Computed values

Crystal; System; Method; Remark; Result
hydroxylated α-cristobalite SiO2(101) (single silanols, 4.9 OH/nm²); "reaction O-AlMe(OiPr)* + OH → O-Al(OiPr)(CH2)* + H2O (hydrogen abstraction by a radical; following O-H* + AlMe2(OiPr) → O-AlMe(OiPr)* + CH4; the grafted Al is bonded to one O and one OH of the surface), simulation box cross-sectional area: 1.63 nm2"; RPBE//r2SCAN+rVV10; "not checked against measurements; no saddle was found"; overall barrier for reaction and desorption, taken as the largest uphill energy difference from any earlier to any later state 0.47 eV
a-InGaZnO4, surface OH number density = 6.9 per nm²; etch step *Zn + *OH + HBr(g) → *Zn-Br + H2O(g) (HBr turning OH into H2O, with its Br going to Zn), periodic surface cell, 1.16 nm² in area; r2SCAN+rVV10; "not checked against measurements; a higher saddle may lie on the way; no saddle was found; one patch of a glass that a learned potential made; the surface is metastable, as it has a lower form"; effective barrier including desorption, defined as the largest rise from any state to a later state 0.29 eV
outward N diffusion step at the CoSi(100) surface terminated by Co and Si; 1.3 N/nm², most stable site at 2.15–4.3 Å depth → most stable site at depth ≤ 2.15 Å; rev-vdW-DF2; "not checked against measurements; a lower route may have been missed"; "overall barrier height excluding zero-point energy 0.97 eV; ΔZPE‡ -0.04 eV; frequency factor at 300 °C 9.5e+12 s⁻¹"
fluorinated wurtzite ZnO(0001), with 5.6 bridging F per nm²; etch step *ZnF2 + *O + HF(g) + H2O(g) → *ZnF2-F + *O-H + H2O(g), where F is shared with Zn and Zn (HF splitting its H-F bond over ZnF2 and O, with H2O as the proton's relay), periodic surface cell, 1.08 nm² in area; HSE06-D3(BJ)//r2SCAN+rVV10; "not checked against measurements; a higher saddle may lie on the way; other bonds change too; the barrier may be largely the molecule's release from another site; the polar slab has an unscreened field"; effective barrier including desorption, defined as the largest rise from any state to a later state 1.39 eV